Within HSE06 hybrid DFT, the F_O-Sr_Hf complex in orthorhombic HfO₂ (hafnium(IV) oxide) [Pca2₁, orthorhombic] (charge 0, spin 1/2, on the O site with 3 Hf at a mean 2.10 Å, about C1 symmetry, nucleus: Hf with 7 O at 2.03 to 2.27 Å, 3.99 Å from the atom with the most spin) (remark: this charge is never the stable one; the electron may be partly the host's own; the isotropic part lacks core polarization) is found to have a hafnium-177 hyperfine interaction tensor eigenvalue closest to zero of 13.1 MHz, a ¹⁷⁷Hf HFC principal value A_ii (second largest in magnitude) of 13.3 MHz and a largest-magnitude principal value of the ¹⁷⁷Hf hyperfine tensor of 27.6 MHz.
Within HSE06 hybrid DFT, the Cr_Ga defect in zinc blende gallium monophosphide [F4̄3m, cubic] (charge -2, spin 5/2, about Td symmetry, nucleus: Ga with 4 P at 2.36 to 2.37 Å, 5.44 Å from the atom with the most spin, mean of 6 alike) (remark: the isotropic part lacks core polarization) is found to have an isotropic hyperfine parameter a(⁶⁹Ga) of 1.03 MHz and a b(⁶⁹Ga) (axial hf term, A∥ = a + 2b) of 0.10 MHz.
Within PBEsol on HSE06 geometries, the F_O-Nb_Zr complex in monoclinic zirconium(IV) oxide (charge +1, spin 1/2, on the O site with 3 Zr at a mean 2.09 Å, about C1 symmetry, nucleus: O with 1 Nb at 1.99 Å and 2 Zr at 2.11 to 2.18 Å, 1.99 Å from the atom with the most spin) is found to have a ¹⁷O isotropic hyperfine coupling constant of 3.71 MHz, a ¹⁷O anisotropic HFCC A_aniso (A∥ = A_iso + 2A_aniso) of -1.75 MHz, a quadrupolar coupling constant χ of oxygen-17 of -1.30 MHz and a spin-up minus spin-down electron count in the atom's Voronoi cell of 0.021 electrons.
a perfect crystal of hcp Ru (pulled normal to (10-15) at 0 K with the lateral lattice held and no shear, in its smallest cell, which allows no slip, tension positive) was studied in r2SCAN meta-GGA, where its stress along the loading direction at 0% strain equals -0.1 GPa, its stress along the loading direction at 3% strain equals 17.6 GPa, its stress along the loading direction at 6% strain equals 31.1 GPa, its stress along the loading direction at 9% strain equals 40.7 GPa, its stress along the loading direction at 12% strain equals 43.7 GPa and its stress along the loading direction at 12.75% strain equals 41.9 GPa.
An O atom (bonded to 3 Ga; 2.72 Å from the defect) at an O vacancy (charge 0; the missing O was bonded to 2 Ga; nearest metals Ga at 1.4 Å, Ga at 1.6 Å, Ga at 2.7 Å, Ga at 3.6 Å and Ga at 3.6 Å) in Ga₂O₃ in the amorphous phase was studied in HSE06 on r2SCAN geometries (remark: such values missed their lab check; a learned potential made the glass), where its ¹⁷O QCC (C_Q) equals 4.22 MHz.
The Ruᵢ defect in cubic ordered Ga₀.₂₅Al₀.₇₅P [P4̄3m, cubic] (an ordered alloy) was studied in HSE06 hybrid DFT (remark: a lower state may be missing; less sure for a partly filled d or f shell; a charge may not be stable; this method missed its lab check), where its E(0/-2) - E_VBM equals 2.13 eV and its E_CBM - E(0/-2) equals 0.17 eV.
Within DD-PBE0 on r2SCAN geometries, a single Ni interstitial in borosilicate glass containing four B per 15 Si atoms (charge 0, mean over cells' lowest sites) (remark: not checked against measurements; the glass is a bond-switching model; an electronic state is unsure) is found to have a solution energy relative to a free Ni atom of 0.54 eV.
(Y,Gd):ZrO₂, tetragonal P42/nmc, 3.12% Y plus 3.12% Gd cation-site substitution with compensating vacancies on 1.56% of O sites (stress-free, one quasi-random Zr30YGdO63 cell) was studied in r2SCAN meta-GGA (remark: the same calculation in r2SCAN+rVV10 missed its lab check), where its mean static k value at fixed strain equals 47.2, its lowest principal static κ at fixed strain equals 20.7, its intermediate principal value of the clamped static dielectric tensor equals 58.8 and its highest principal component of the static clamped-strain permittivity equals 62.2.
An O atom (bonded to 1 Ga and 3 Zn; 2.77 Å from the defect) at an O vacancy holding two H (charge +2; as one H on metal and a hydroxyl; the missing O was bonded to 2 Ga and 1 Zn; nearest metals Ga at 1.7 Å, Zn at 2.0 Å, Ga at 2.9 Å, Zn at 3.0 Å and Ga at 3.3 Å) in amorphous Ga-Zn oxide (Ga:Zn = 1:5) was studied in HSE06 on r2SCAN geometries (remark: such values missed their lab check; a learned potential made the glass; the sign means little, as η is near 1), where its ¹⁷O QCC (C_Q) equals -2.19 MHz.
the aqueous cleavage of the Si-O bond of Si-OH at a bridgehead of the cage Si(OSiH2O)3SiH (a cluster model of SiO2) by water (3 further explicit waters, in pure water, associative path) was studied in r2SCAN-D4/SMD//B3LYP-D4 (remark: this method missed its lab check), where its ΔG of the reactant complex vs. separated reactants (25 °C) equals 12.3 kJ mol⁻¹, its G(first intermediate, adduct) − G(separated reactants) at 25 °C equals 47.9 kJ mol⁻¹, its second-intermediate free energy referenced to the free reactants (adduct, 25 °C) equals 74.3 kJ mol⁻¹, its Gibbs free energy of the third intermediate (adduct) relative to the separated reactants at 25 °C equals 45.0 kJ mol⁻¹, its G(TS4) − G(separated reactants) for Si-O cleavage at 25 °C equals 49.7 kJ mol⁻¹ and its Gibbs free energy of the product complex relative to the separated reactants at 25 °C equals 12.5 kJ mol⁻¹.
A surface Ni atom (bonded to 4 Si, and to Cl of the adsorbate; 0.2 Å above the adsorbate-free surface's top heavy atom; one of 2 alike) beside intact adsorbed GeCl4 on bare (010) surface of NiSi (space group Pnma, b < a and b < c) (coverage 0.89 per nm²) was studied in r2SCAN on r2SCAN+rVV10 geometries (remark: the thin slab distorts; the surface is metastable, as it has a lower form; partly dissociated, with a bond stretched by over 18%; at best metastable, as a reacted form is lower), where its ground-state q_Bader(Ni) equals -0.29 e and its final-state Bader charge of Ni, including the core-hole charge equals 0.06 e.
Hf on Al's site in alpha-Al2O3 [R-3c] (charge -1, no free-carrier scattering, 1e20 defects/cm³, 300 K, relaxation-time approximation) was studied in r2SCAN + T-matrix and Boltzmann transport (remark: this method missed its lab check on dopants that give free carriers; the defect's scattering is probably a little low; may not be converged in the phonon mesh), where its frequency below which phonons contribute 50% of κ_L equals 5.3 THz and its mean free path below which phonons carry 50% of the heat equals 24 nm.
N on P's site next to S on P's site in zinc-blende InP [F-43m] (charge +1) was studied in r2SCAN meta-GGA (remark: such values missed their lab check, which had only other elements; one k-point can split like atoms by about 0.3 eV), where its initial-state In 3d core-level shift ΔE_B with respect to the perfect crystal for the atom at 1.4 Å from the defect centre equals 0.88 eV, its initial-state chemical shift of the In 3d binding energy with respect to the defect-free host, averaged over 2 atoms located 3.1 Å from the center of the defect equals 0.48 eV, its initial-state chemical shift of the In 3d binding energy with respect to the defect-free host, averaged over 2 atoms located 3.4 Å from the center of the defect equals 0.59 eV, its initial-state chemical shift of the P 2p binding energy with respect to the defect-free host, averaged over 4 atoms located 3.5 Å from the center of the defect equals 0.29 eV, its initial-state In 3d core-level shift ΔE_B with respect to the perfect crystal for the atom at 4.1 Å from the defect centre equals 0.46 eV and its initial-state In 3d core-level shift ΔE_B with respect to the perfect crystal for the atom at 4.5 Å from the defect centre equals 0.67 eV.
Within HSE06 hybrid DFT, the La_Hf-P_Si complex in hafnon (hafnium(IV) silicate) (charge -1, spin 1/2, about C1 symmetry, nucleus: Hf with 8 O at 2.11 to 2.27 Å, 3.68 Å from the atom with the most spin) (remark: this charge is never the stable one; the isotropic part lacks core polarization) is found to have a hafnium-177 hyperfine interaction tensor eigenvalue closest to zero of 6.09 MHz, a ¹⁷⁷Hf HFC principal value A_ii (second largest in magnitude) of 6.27 MHz and a largest-magnitude principal value of the ¹⁷⁷Hf hyperfine tensor of 7.74 MHz.
The reaction Ge-Se + NH3 → Ge-NH2 + H-Se of one molecule with one Ge-Se bond in GeSe glass (mean over 3 typical bonds) was studied in r2SCAN on r2SCAN+rVV10 geometries (remark: barely checked against measurements; a learned potential made the glass; probably about 0.2 eV too low, to judge by coupled cluster on molecules; many such bonds gave no path; at some sites the attacked bond doesn't fully break; a higher saddle may lie on the way; at some sites a higher saddle may lie on the way), where its barrier height ΔE‡ relative to the infinitely separated molecule and glass equals 1.95 eV.
Within rev-vdW-DF2, an ordered monolayer of the thiol C8H18S (R-SH → RS* + ½ H2, R = octyl) on bare tetragonal W2N(001), of the β-Mo2N type (3.64 molecules per nm², 2 per cell) (remark: this kind of calculation missed its lab check; such changes were mostly too negative) is found to have an overlayer-induced change in work function ΔW of -0.87 eV.
Within harmonic transition-state theory on optB88-vdW//rev-vdW-DF2, the reaction CH2CCHC(CH2)O* → CH2C(O)CHCCH* + H* on Al/Ru-terminated RuAl(110) (remark: the same calculation in rev-vdW-DF2 missed its lab check on barriers) is found to have a 200 °C forward rate constant, log10(k/s⁻¹) of 11.4, a 300 °C forward rate constant, log10(k/s⁻¹) of 11.8, a 400 °C forward rate constant, log10(k/s⁻¹) of 12.0 and a log10 of the site-normalized backward rate constant in s⁻¹ at unit coverages, 300 °C of 8.0.
Within r2SCAN molecular dynamics, one impact of a neutral 25 eV Ne atom on Si(100)-(2×1), with one Br on each dimer atom (incident along the normal, on a line that passes 0.93 Å from Br 2.1 Å above the top and 0.70 Å from Si at the top, slab at 0 K, depths below the host's highest atom, negative above it) (remark: one trajectory, not a mean) is found to have a slab kinetic energy at 0.8 fs of 0.00 eV, a slab kinetic energy at 5 fs of 0.00 eV, a slab kinetic energy at 9.3 fs of 0.00 eV, a slab kinetic energy at 13.7 fs of 0.18 eV, a slab kinetic energy at 16.9 fs of 1.30 eV and a slab kinetic energy at 19.5 fs of 3.29 eV.
Within r2SCAN meta-GGA, a free-standing 0.45 nm diameter [100] nanowire of Pt2Si [I4/mmm] (4 atoms per repeat, as Pt2Si2) is found to have a broadened density of states at the Fermi level (E_F in the band gap) of 0.403 states/(eV atom).
A vanadium substitutional on B in zinc blende boron nitride (net spin 1 μB at charge +1 and 2 μB at charge 0) was studied in HSE06 hybrid DFT (remark: such energies were too low in their lab check), where its vertical PL energy, conduction band electron captured by the defect at q = +1 equals 3.34 eV, its vertical photoionization energy for electron emission from charge state 0 equals 4.39 eV, its vertical emission energy for radiative capture of a hole by the defect in charge state 0 equals 1.40 eV and its vertical optical ionization energy, hole to the valence band, initial charge state +1 equals 2.45 eV.
the reaction WO2Cl2(g) + CH3OH(g) → W(s) + CO2(g) + 2 HCl(g) + H2O(g) was studied in ωB97M-V with measured sublimation enthalpies (remark: this method missed its lab check), where its enthalpy of reaction at 298 K equals 0.38 eV.
Within RPBE//rev-vdW-DF2, CHCCHCC surface species on a NiAl(100) slab with aluminum termination (remark: the same calculation in rev-vdW-DF2 missed its lab check) is found to have a formation energy referenced to gas-phase CH₄ and H₂ of 7.30 eV.
TaNI₄* dissociation to TaNI₃* + I* over ε-TaN(101̄1) with N termination was studied in optB88-vdW//rev-vdW-DF2 (remark: this method puts whole depositions too far uphill), where its surface reaction energy ΔE, each adsorbate in its own cell equals -1.37 eV.
Within LAK on r2SCAN geometries, an O atom (bonded to 1 In and 3 Zn; 2.85 Å from the defect) at an O vacancy with one H 3.7 Å away (charge -1; as H on metal; the missing O was bonded to 4 Zn; the metals nearest to the vacant site are Zn at 1.3 Å, Zn at 1.7 Å, Zn at 1.7 Å, Zn at 2.8 Å and In at 3.3 Å) in amorphous In-Zn oxide (In:Zn = 1:3) (remark: such values missed their lab check; a learned potential made the glass; it may ionize in a larger cell; metals trap two of the electrons, and in HSE06 such forms are almost never as stable as charge +1; includes a lasting rearrangement of the glass) is found to have a ¹⁷O QCC (C_Q) of 2.19 MHz.